single Ga adatom on a free-standing pristine 1T-HfSe$_{2}$ monolayer
functional: rev-vdW-DF2 on r²SCAN+rVV10 geometries
remark: the same calculation in r2SCAN+rVV10 missed its lab check; may not be converged
E$_{TS}$ (through-sheet penetration, free atom = 0): 1.03 eV

amorphous Si3N4 with 4.3 NH2 and 4.3 NH per nm², reaction N-H* + HfCl4 → N-HfCl3* + HCl at a full inhibitor layer of CF3COOH (bound by CF3COOH + NH2* → C2O2F3* + NH3; 3.4 per nm²), 1.16 nm² cell
functional: HSE06-D3(BJ)//r²SCAN+rVV10
remark: not checked against measurements; its edge-sharing tetrahedra may be unusually reactive; one patch of a glass that a learned potential made; the slab has a lower form
reaction energy with the products still adsorbed, referenced to the separated reactants: 0.23 eV
net reaction energy with reactants and products at infinite separation: 0.11 eV

sapphire (Al$_{2}$O$_{3}$), substitutional Fe impurity at the Al site, charge -1, spin 2, about C1 symmetry, nucleus: O with 3 Al at 1.81 to 1.93 Å and 1 Fe at 2.14 Å, 2.14 Å from the atom with the most spin, mean of 3 alike
functional: HSE06
¹⁷O A$_{iso}$: -10.2 MHz
¹⁷O axial hyperfine parameter b with A∥ = a + 2b: -2.22 MHz
quadrupolar coupling constant χ of oxygen-17: 2.54 MHz
η$_{EFG}$: 0.66
∫(ρ↑ − ρ↓) dV over the atom's Voronoi cell: 0.046 electrons
atomic s spin population ρ$_{s}$ (PAW sphere): 0.005 electrons

α-quartz O$_{2}$Si (P3$_{2}$21), complex of a substitutional C impurity at the O site and a substitutional Ge impurity at the Si site, charge 0, spin 1, about C1 symmetry, nucleus: O with 2 Si at 1.61 to 1.62 Å, 2.78 Å from the atom with the most spin
functional: r²SCAN on HSE06 geometries
quadrupolar coupling constant χ of oxygen-17: -4.92 MHz
∫(ρ↑ − ρ↓) dV over the atom's Voronoi cell: 0.033 electrons

ScBr$_{3}$ + SiH$_{2}$Cl$_{2}$ → Sc(SiHCl$_{2}$)Br$_{2}$ + HBr (silylation, gas phase)
functional: ωB97X-D3(BJ)
ΔS of reaction at 1 bar and 298 K: -2.6 J/(mol K)
ΔZPE of reaction: -7.9 kJ mol⁻¹

underdense amorphous InGaZnO$_{4}$ of density 5.24 g/cm³, Zn atom (bonded to 4 O; 2.70 Å from the defect) at interstitial H (charge -1; as a hydroxyl; nearest metals Zn at 2.7 Å, In at 2.8 Å, Ga at 2.8 Å, In at 3.0 Å and Zn at 3.1 Å)
functional: r2SCAN
remark: not checked against measurements; a learned potential made the glass; metals trap two of the electrons, and in HSE06 such forms are almost never as stable as charge +1; includes a lasting rearrangement of the glass; without the cell's charged background, about 0.2 eV higher per unit of positive charge; with the core hole its sign may differ
initial-state Zn 1s core-level binding energy shift relative to the Zn average in the defect-free film: 0.14 eV
change in the atom's initial-state Zn 1s binding energy on introducing the defect: 0.07 eV

bond scission of adsorbed CCOH that gives CCO* and H* on copper (111)
functional: RPBE//rev-vdW-DF2
remark: not checked against measurements
reaction energy for separately adsorbed reactants and products: -1.13 eV

c-Si, vanadium interstitial, charge 0, spin 5/2, about Td symmetry, nucleus: V with 10 Si at 2.49 to 2.73 Å, part of the defect and with the most spin
functional: HSE06
remark: transition-metal guests' couplings missed their lab check; the ground state is unsure; the orbital term is left out, and may be large
A(⁵¹V) principal value (smallest in magnitude): -46.5 MHz
principal ⁵¹V hyperfine coupling constant of intermediate magnitude: -46.5 MHz
⁵¹V HFC tensor eigenvalue with the largest absolute value: -46.5 MHz
core spin-polarization contribution to A$_{iso}$(⁵¹V): -140 MHz

amorphous Ta2O5 with 4.7 OH per nm², reaction MoO2Br2 → MoO2Br* + Br*, 1.27 nm² cell
functional: r²SCAN+rVV10
remark: one patch of a glass that a learned potential made; other bonds change too; the saddle may be that of another motion; the slab has a lower form
d$_{TS}$(Mo–O) of the bond formed in the reaction: 1.94 Å
d$_{TS}$(Br–Ta) of the bond formed in the reaction: 2.78 Å
d$_{TS}$(Mo–Br) of the bond cleaved in the reaction: 2.75 Å
lower bound for the imaginary normal-mode frequency of the first-order saddle point: 21 cm⁻¹

Ru(0001) with a (2×2) overlayer of 0.25 ML O in hcp hollow sites, bis(cyclopentadienyl)ruthenium adsorbed, simulation cell cross-section 1.01 nm²
functional: r²SCAN+rVV10
μ$_{cell}$(after adsorption) − μ$_{cell}$(before adsorption), positive for the positive end outward: 0.66 e Å
ΔWF upon adsorption: -1.18 eV
ZPE correction to the adsorption energy: -0.03 eV
harmonic entropy change of adsorption, ΔS$_{ads}$(250 °C, 1 bar): -167 J/(mol K)

Co at the Σ11 [1-10] symmetric tilt grain boundary with (113) boundary plane in fcc Rh, sitting substitutionally on Rh positions, solute excess counted as 2.78 solute atoms per nm²
functional: r²SCAN + Landauer transport
remark: this method missed its lab check on pure metals' clean boundaries; what a magnetic solute adds depends strongly on the functional; may not be converged
added area-specific resistance vs. the undoped boundary: 0.076 fΩ m²
specific resistance: 0.270 fΩ m²
R̄: 39.0 %
ballistic Landauer conductance per unit area: 1.441 ×10¹⁵ S/m²

amorphous HfO2 with 6.7 OH per nm², intact adsorbed AsH3, coverage 0.84 per nm²
functional: r²SCAN on r²SCAN+rVV10 geometries
remark: one small patch, and a learned potential made the glass
ΔE$_{vac}$ (adsorbate-covered minus adsorbate-free surface): -0.12 eV

clean monoclinic ZrO$_{2}$(-111), ordered monolayer of the phosphonic acid C10H6F17O3P (R-PO(OH)2 → RPO3H* + H*, R = 1H,1H,2H,2H-perfluorodecyl, H* on a surface anion), 3.38 × 10¹⁴ molecules/cm², 3 per cell
functional: BEEF-vdW on rev-vdW-DF2 geometries
remark: this kind of calculation missed its lab check; such changes were mostly too negative; protons moved, so the layer isn't quite the equation's product
work function shift ΔΦ on coating (vacuum-level step, excluding band bending): 0.60 eV

TiSi2 (Fddd), (113) surface, outer planes as cut: Ti/Ti/Si/Si at depths of 0.0/0.6/0.8/1.4 Å, axes: 4.8 × 8.3 × 8.5 Å
functional: r²SCAN+rVV10//rev-vdW-DF2
remark: not checked against measurements
specific surface energy (at mid-range chemical potentials): 2.92 J m⁻²

the reaction TaNBr* → TaN* + Br* on N-terminated ε-TaN(10-11)
functional: RPBE//rev-vdW-DF2
E$_{a}$ from the adsorbed reactant: 0.47 eV

process CoS(g) + e⁻ → Co⁺(g) + S(g) + 2e⁻
functional: r²SCAN-D4//ωB97X-D3(BJ)
remark: not checked against measurements
reaction threshold energy from thermochemistry at 0 K: 11.93 eV

third transition state in the aqueous cleavage of the Zr-N bond of Zr(OH)3-NH2 (a cluster model of the oxidised surface of a nitride of Zr) by H3PO4, 3 further explicit waters, etchant at 1 mol/L, a path on which the metal first binds the new group; at this point: Zr-N breaks and H transfer
functional: B3LYP-D4/C-PCM
zirconium–nitrogen separation along the bond to the leaving group: 3.047 Å
absolute value of the imaginary frequency: 159 cm⁻¹

Hf$_{3}$Ni$_{7}$ (P-1), r2SCAN-optimized geometry with lattice parameters a < b < c
functional: r2SCAN
ρ×λ figure of merit (constant mean free path, from the isotropic average of the conductivity tensor): 21.5 ×10⁻¹⁶ Ω m²

scission of surface-bound HCOOH into surface-bound HCO and OH on Ir(111) predosed with F to 11.6 atoms/nm², cell cross-section 1.03 nm^2
functional: harmonic transition-state theory on r²SCAN+rVV10//rev-vdW-DF2
remark: the same calculation in rev-vdW-DF2 missed its lab check on clean surfaces' barriers
base-10 logarithm of the forward reaction rate constant in s⁻¹ at 200 °C: 5.6
base-10 logarithm of the forward reaction rate constant in s⁻¹ at 300 °C: 6.8
base-10 logarithm of the forward reaction rate constant in s⁻¹ at 400 °C: 7.6
base-10 logarithm of the per-site reverse rate constant in s⁻¹ at 300 °C and unit coverages: 9.4

substitutional Ru at the Co site 3.8 Å below the Si-terminated CoSi$_{2}$(111) surface
functional: RPBE on rescaled rev-vdW-DF2 geometries
remark: the same calculation in rev-vdW-DF2 missed its lab check on pure metals; the thin clean slab is slightly more stable with its upper planes slid; a whole plane shifted sideways, so it may depend on the slab's size
ΔE for host + Ru(s) → host with Ru replacing one Co + Co(s, ferromagnetic): 0.66 eV

pristine GaN(10-10), etch step HF(g) → F (on 1 Ga) + H (on 1 N) (HF splitting its H-F bond, starting over Ga and N), supercell cross-section 0.99 nm²
functional: r²SCAN+rVV10
ZPE correction to ΔE$_{rxn}$ (product relative to separated reactants): 0.12 eV

perovskite SrTiO$_{3}$:Ba (4 Ba_Sr per 8 f.u.), one quasi-random cell, (001) film at -1% biaxial strain, space group P42mc, pseudocubic axes a ≤ b
functional: PBEsol on r²SCAN+rVV10 geometries
remark: this method missed its lab check; for one orientation of the dopants
aa component of the electronic dielectric tensor: 6.34
ε$_{∞}$ (E ∥ b): 6.34
optical dielectric constant along the c axis: 5.72

polar orthorhombic (Pca21) ZrO2 with Ga on 6.25% of the cation sites and compensating vacancies on 1.56% of the O sites, (111) film at +2% biaxial strain, one quasi-random Zr30Ga2O63 cell, single domain, axis 1 the long one and 3 along the polarization as counted from fluorite
functional: PBEsol
remark: not checked against measurements
stiffness tensor element c$_{44}$: 63 GPa
stiffness tensor element c$_{55}$: 23 GPa
stiffness tensor element c$_{66}$: 78 GPa

L21 CuNi$_{2}$Sb, cell and coordinates from the r²SCAN meta-GGA
functional: HSE06 + Boltzmann transport with a constant mean free path
remark: not checked against measurements; the lattice has imaginary phonons at 295 K in one or more functionals
transverse ordinary magnetoresistance Δρ/ρ$_{0}$ (three-axis mean, B × mean free path = 100 T·nm): 0.41 %
transverse ordinary magnetoresistance Δρ/ρ$_{0}$ (three-axis mean, B × mean free path = 1000 T·nm): 13 %
longitudinal orbital MR ratio [ρ(B) − ρ(0)]/ρ(0) at Bℓ = 100 T nm, three-axis mean: 0.15 %
longitudinal orbital MR ratio [ρ(B) − ρ(0)]/ρ(0) at Bℓ = 1000 T nm, three-axis mean: 6.6 %